First-principles data

At the r2SCAN+rVV10 level, CaCu2SeS (space group C2/m) shows a directionally averaged hole effective mass (harmonic mean) of 0.378 m₀ and an energy of mixing ΔE<sub>mix</sub> (reference states: CaCu<sub>2</sub>S<sub>2</sub> and CaCu<sub>2</sub>Se<sub>2</sub>, both in space group P-3m1) of 2.727 meV atom⁻¹.

At the AM05 level, orthorhombic TiTaSi (space group Cmcm) shows a density of electronic states g(E) within roughly 0.2 eV on either side of the Fermi level of 0.823 states/eV per atom.

According to DFT (r2SCAN), cubic TaTi<sub>3</sub>N (space group Pm-3m) has a density of electronic states g(E) within roughly 0.2 eV on either side of the Fermi level of 0.521 states/eV per atom.

At the hybrid DFT (HSE06) level, orthorhombic Cs<sub>2</sub>GeP<sub>2</sub> (space group Ibam) shows a ΔH<sub>f</sub> of -0.44 eV per atom.